First-principles data

monoclinic cobalt(III) fluoride (C2/c); r2SCAN+U; bulk modulus B: 31 GPa
MgMnV(PO4)2F2 (P-1); r2SCAN+U; bulk modulus B: 106 GPa
trigonal Sc2Zr4O8Se2S (P3m1); r2SCAN+rVV10; bulk modulus B: 88 GPa
monoclinic BiFeO4 (bismuth iron oxide) (P2/c); r2SCAN+U; bulk modulus B: 166 GPa
ZnMnSe2 (Pmn21); r2SCAN+rVV10; bulk modulus B: 61 GPa; vs experiment: Zn0.5Mn0.5Se (alloy): bulk modulus 55 GPa (ultrasonic)
Sc10ZrO2N10 (C2/m); r²SCAN; bulk modulus B: 199 GPa
monoclinic AlSi5B23 (Cm); r2SCAN+rVV10; bulk modulus B: 169 GPa
tetragonal intermetallic K5In7 (P4/mmm); r²SCAN; bulk modulus B: 15 GPa